tetragonal CsMg4P2Sb (space group P4/mmm, tetragonal) by r2SCAN+rVV10 shifted to the HSE06 gap -> theoretical blueshift of the absorption onset from the bandgap 0.48 eV, photon energy hν at the 10 per micron onset of direct absorption 3.30 eV, direct absorption coefficient at 589 nm 1.0 per μm, ideal PCE at 0.5 μm absorber thickness (direct transitions only) 17.5 %